Calculated properties

Compound, Functional, Result
SnS/arsenene heterobilayer, HSE06 with r2SCAN's spin-orbit shift, calculated band gap of arsenene 2.117 eV; calculated band gap of SnS 2.126 eV
MoSi2N4 on ZrSeS, HSE06 with r2SCAN's spin-orbit shift, calculated band gap of ZrSeS 1.376 eV; calculated band gap of MoSi2N4 2.396 eV
PtTe2/PtSe2 heterobilayer, HSE06 with r2SCAN's spin-orbit shift, calculated band gap of PtSe2 1.741 eV; calculated band gap of PtTe2 0.646 eV
MoTeSe/WS2 heterobilayer, HSE06 with r2SCAN's spin-orbit shift, calculated band gap of WS2 2.044 eV; calculated band gap of MoTeSe 1.592 eV
MoxW1−xTe2 (x = 0.5)/WSTe heterobilayer, HSE06 with r2SCAN's spin-orbit shift, calculated band gap of WSTe 1.649 eV; calculated band gap of Mo0.5W0.5Te2 1.286 eV
PtSSe/PtTeSe heterobilayer, HSE06 with r2SCAN's spin-orbit shift, calculated band gap of PtTeSe 1.131 eV; calculated band gap of PtSSe 2.111 eV
SiH/WSTe heterobilayer, HSE06 with r2SCAN's spin-orbit shift, calculated band gap of WSTe 1.649 eV; calculated band gap of SiH 2.907 eV
ZrNCl/HfSeS heterobilayer, HSE06 with r2SCAN's spin-orbit shift, calculated band gap of HfSeS 1.411 eV; calculated band gap of ZrNCl 2.881 eV